When tricarbonyl(trimethylenemethane)ruthenium adsorbed on a full inhibitor layer of butanethiol (bound by BuSH → C4H9S* + H*; 0.7 per nm²) on SiO2 (amorphous, dried, strained exposed Si, 1.4 free OH/nm²) (surface cell area 1.45 nm², p = 10 Pa) is calculated with transition-state theory on optB88-vdW//r2SCAN+rVV10 (remark: not checked against measurements; one patch of a glass that a learned potential made; the slab has a lower form; with estimated vibrations), the log10 of the equilibrium fractional coverage by the intact molecule, ignoring reactions (250 °C) is -6.2. We ran transition-state theory on rev-vdW-DF2//r2SCAN+rVV10 on the reaction [C6H6N]* + HfCpCl3 → Cl* + [C6H6N]Hf(C5H5)Cl2 (HfCpCl3 = trichloro(cyclopentadienyl)hafnium) at a full inhibitor layer of aniline (bound by aniline + OH* → C6H6N* + H2O; 4.2 per nm²) on amorphous HfO2 with 6.7 OH per 100 Å² of surface (surface cell area 1.19 nm², p = 10 Pa) (remark: not checked against measurements; one patch of a glass that a learned potential made; with estimated vibrations) and found that its Arrhenius activation energy of the reaction from the adsorbed state (250 °C) is 1.42 eV, its log10 of the rate constant of the reaction from the adsorbed state in s⁻¹ (250 °C) is -2.5, its log10 of the reverse rate constant in s⁻¹ (250 °C) is -2.2 and its log10 of the reaction probability per collision (250 °C) is -16.2. When HfCl4 adsorbed on a full inhibitor layer of imidazole (bound by imidazole → C3H3N2* + ½ H2; 6.1 per nm²), less one molecule per cell, on bare W(110) (1.48 nm² cell, gas at 10 Pa) is calculated with transition-state theory on rev-vdW-DF2//r2SCAN+rVV10 (remark: not checked against measurements; the inhibitors move aside, over an unknown barrier; with estimated vibrations), the log10 of the equilibrium fractional coverage by the intact molecule, ignoring reactions (250 °C) is -4.1. When the reaction Ru(EtCp)2 → C14H17Ru* + H* (by C-H scission, on the surface's metal atoms; Ru(EtCp)2 = bis(ethylcyclopentadienyl)ruthenium) at a full inhibitor layer of diethyl disulfide (bound by Et2S2 → 2 C2H5S*; 2.8 per nm²) on clean (100) surface of TiN (surface cell area 1.78 nm², p = 10 Pa) is calculated with transition-state theory on optB88-vdW//r2SCAN+rVV10 (remark: not checked against measurements; from a constrained structure, not a true saddle; its electronic state is in doubt; the final products' energy is unknown; with estimated vibrations), the log10 of the net rate per site in s⁻¹, ignoring competing reactions (150 °C) is -24.7, the log10 of the net rate per site in s⁻¹, ignoring competing reactions (250 °C) is -20.2 and the log10 of the net rate per site in s⁻¹, ignoring competing reactions (350 °C) is -17.1. We ran transition-state theory on r2SCAN+rVV10 on the reaction Si(NCO)4 → Si(NCO)3* + NCO* at a full inhibitor layer of butanethiol (bound by BuSH → C4H9S* + ½ H2; 5.9 per nm²), less one molecule per cell, on Mo(110) (clean surface) (surface cell area 1.54 nm², p = 10 Pa) (remark: not checked against measurements; from a constrained structure, not a true saddle; the inhibitors move aside, over an unknown barrier; the product can fall back, so it assumes a further step that takes 1 s; the top may be a constrained point on the way into the layer; with estimated vibrations) and found that its log10 of the net rate per site in s⁻¹, ignoring competing reactions (150 °C) is -11.8, its log10 of the net rate per site in s⁻¹, ignoring competing reactions (250 °C) is -9.9 and its log10 of the net rate per site in s⁻¹, ignoring competing reactions (350 °C) is -9.4. We ran transition-state theory on optB88-vdW//r2SCAN+rVV10 on the reaction C8H18O3P* → C8H17* + HO3P* at a full inhibitor layer of octylphosphonic acid (bound by OctPO3H2 → PC8H18O3* + ½ H2; 5.4 per nm²) on bare Cu(111) (1.48 nm² cell) (remark: r2SCAN+rVV10 missed its lab check on layers' densities and losses; a higher saddle may lie on the way; a surface atom is also pulled from its site; an unconfirmed saddle; other bonds change too; with estimated vibrations) and found that its log10 of the rate constant of the forward reaction in s⁻¹ (250 °C) is -10.4. We ran r2SCAN+rVV10 on the reaction [C4H9S]* + HfCl4 → Cl* + [C4H9S]HfCl3 at a full inhibitor layer of butanethiol (bound by BuSH + OH* → C4H9S* + H2O; 3.8 per nm²) on model Ru native oxide: disordered RuO2 overlayer on Ru(0001), 3.8 OH per nm² (lateral cell area: 1.57 nm²) (remark: not checked against measurements; from a constrained structure, not a true saddle; its electronic state is in doubt; one patch of a glass that a learned potential made) and found that its transition-state energy (relative to the separated reactants) is 0.01 eV and its activation barrier (from the adsorbed state) is 1.43 eV. We ran HSE06-D3(BJ)//r2SCAN+rVV10 on bis(ethylcyclopentadienyl)ruthenium adsorbed on a full inhibitor layer of (dimethylamino)trimethylsilane (bound by SiMe3(NMe2) + H* → SiC3H9* + C2H7N; 3.3 per nm²), less one molecule per cell, on Si0.5Ge0.5(100), with OH on each dimer's Si and H on its Ge, on alternate sides of the row (1.22 nm² cell) (remark: not checked against measurements; one random arrangement of the alloy) and found that its molecular adsorption energy (negative if bound) is -0.99 eV. We ran transition-state theory on ωB97M-V//r2SCAN+rVV10 on the reaction [C8H18O3P]* + Mo(CO)6 → [C8H18O3P]Mo(CO)5* + CO at a full inhibitor layer of octylphosphonic acid (bound by OctPO3H2 + NH2* → PC8H18O3* + NH3; 4.3 per nm²), less one molecule per cell, on a-Si3N4 with 4.3 NH2/nm² and 4.3 NH/nm² (surface cell area 1.16 nm², p = 10 Pa) (remark: not checked against measurements; its edge-sharing tetrahedra may be unusually reactive; one patch of a glass that a learned potential made; the reference layer relaxed to a lower form; the slab has a lower form; with estimated vibrations) and found that its Arrhenius activation energy of the reaction from the adsorbed state (250 °C) is 1.75 eV, its log10 of the rate constant of the reaction from the adsorbed state in s⁻¹ (250 °C) is -4.6, its log10 of the reverse rate constant in s⁻¹ (250 °C) is 4.9 and its log10 of the reaction probability per collision (250 °C) is -16.9. When H2 adsorbed on amorphous MoO3 with 4.1 OH per nm² (a model of molybdenum's native oxide), carrying the product of Ru(PhEt)(Et-chd) → Ru(PhEt)* + Et-chd (lateral cell area: 1.46 nm²) is calculated with optB88-vdW//r2SCAN+rVV10 (remark: not checked against measurements; a structure isn't fully relaxed; includes a rearrangement of the surface; its electronic state is in doubt; one patch of a glass that a learned potential made; the precursor's own reaction is doubtful), the molecular adsorption energy (negative if bound) is -0.19 eV. We ran rev-vdW-DF2//r2SCAN+rVV10 on the reaction Si-H* + Hf(MeCp)2Me(OMe) → Si-Hf(MeCp)2Me* + MeOH (Hf(MeCp)2Me(OMe) = methoxo(methyl)bis(methylcyclopentadienyl)hafnium) on Si(110), with one H on each top Si atom (1.25 nm² cell) (remark: r2SCAN+rVV10 missed its lab check on barriers; a lower path may exist; the saddle may be that of another motion) and found that its activation barrier (from the adsorbed state) is 2.23 eV and its transition-state energy (relative to the separated reactants) is 1.66 eV. We ran transition-state theory on optB88-vdW//r2SCAN+rVV10 on the reaction Ru(chd)(CO)3 → C9H7O3Ru* + H* (by C-H scission, on the surface's metal atoms; Ru(chd)(CO)3 = tricarbonyl(1,3-cyclohexadiene)ruthenium) on bare cubic-phase TaN(100) with a distortion (surface cell area 1.54 nm², p = 10 Pa) (remark: r2SCAN+rVV10 missed its lab check on sticking probabilities; a structure isn't fully relaxed; assumes that the H is carried off; its electronic state is in doubt; other bonds change too; the ideal slab's distortion is peculiar to this cell) and found that its log10 of the net rate per site in s⁻¹, ignoring competing reactions (150 °C) is 0.5, its log10 of the net rate per site in s⁻¹, ignoring competing reactions (250 °C) is 2.9, its log10 of the net rate per site in s⁻¹, ignoring competing reactions (350 °C) is 4.0 and its log10 of the net rate per site in s⁻¹, ignoring competing reactions (450 °C) is 4.1. We ran transition-state theory on optB88-vdW//r2SCAN+rVV10 on the reaction C2H5O* → C2H5* + O* at a full inhibitor layer of ethanol (bound by EtOH → C2H5O* + H*; 5.1 per nm²) on clean C54-TiSi2(001) (lateral cell area: 1.57 nm²) (remark: r2SCAN+rVV10 missed its lab check on layers' densities and losses; a lower path may exist; other bonds change too; the slab has a lower form; with estimated vibrations) and found that its log10 of the rate constant of the forward reaction in s⁻¹ (250 °C) is -1.3. When the reaction [C2H3O2]* + Ru(PhEt)(Et-chd) → [C2H3O2]Ru(PhEt)* + Et-chd (Ru(PhEt)(Et-chd) = (1-ethyl-1,4-cyclohexadiene)(ethylbenzene)ruthenium) at a full inhibitor layer of acetic acid (bound by AcOH → C2H3O2* + ½ H2; 7.6 per nm²), less one molecule per cell, on Ru(0001) (clean surface) (surface cell area 1.57 nm², p = 10 Pa) is calculated with transition-state theory on rev-vdW-DF2//r2SCAN+rVV10 (remark: not checked against measurements; from a constrained structure, not a true saddle; with estimated vibrations), the log10 of the reaction probability per collision (250 °C) is -25.3. We ran transition-state theory on HSE06-D3(BJ)//r2SCAN+rVV10 on the reaction O-H* + MoO2(acac)2 → O-MoO2(acac)* + Hacac (MoO2(acac)2 = bis(acetylacetonato)dioxomolybdenum) at a full inhibitor layer of acetic acid (bound by AcOH + OH* → C2H3O2* + H2O; 5.4 per nm²), less one molecule per cell, on amorphous Al2O3 with 7.2 OH per nm² (1.11 nm² cell, gas at 10 Pa) (remark: not checked against measurements; one patch of a glass that a learned potential made; the inhibitors move aside, over an unknown barrier; the reference layer relaxed to a lower form; the slab has a lower form; with estimated vibrations) and found that its log10 of the net rate per site in s⁻¹, ignoring competing reactions (150 °C) is -21.5, its log10 of the net rate per site in s⁻¹, ignoring competing reactions (250 °C) is -18.3 and its log10 of the net rate per site in s⁻¹, ignoring competing reactions (350 °C) is -16.1. When tricarbonyl(trimethylenemethane)ruthenium adsorbed on a full inhibitor layer of ethanol (bound by EtOH + OH* → C2H5O* + H2O; 4.5 per nm²), less one molecule per cell, on hydroxylated monoclinic ZrO2(-111), with 4.5 bridging OH per nm² (1.33 nm² cell) is calculated with ωB97M-V//r2SCAN+rVV10 (remark: not checked against measurements), the molecular adsorption energy (negative if bound) is -0.91 eV. When bis(ethylcyclopentadienyl)ruthenium adsorbed on a full inhibitor layer of (dimethylamino)trimethylsilane (bound by SiMe3(NMe2) + H* → SiC3H9* + C2H7N; 2.5 per nm²) on a-Si2N2O with NH2, OH and NH surface densities of 1.7, 3.4 and 3.4 nm⁻² (surface cell area 1.18 nm², p = 10 Pa) is calculated with transition-state theory on HSE06-D3(BJ)//r2SCAN+rVV10 (remark: not checked against measurements; one patch of a glass that a learned potential made; the slab has a lower form; with estimated vibrations), the log10 of the equilibrium fractional coverage by the intact molecule, ignoring reactions (250 °C) is -8.4. We ran HSE06-D3(BJ)//r2SCAN+rVV10 on the reaction O-H* + Hf(NMe2)4 → O-Hf(NMe2)3* + HNMe2 (Hf(NMe2)4 = tetrakis(dimethylamido)hafnium) at a full inhibitor layer of 3-hexyne (bound by hexyne + H* → C6H11*; 2.8 per nm²), less one molecule per cell, on wz-CoO(0001) with 5.7 bridging OH nm⁻², as a model of the native oxide on cobalt (lateral cell area: 1.40 nm²) (remark: not checked against measurements; the top may be a constrained point on the way into the layer) and found that its transition-state energy (relative to the separated reactants) is -0.25 eV.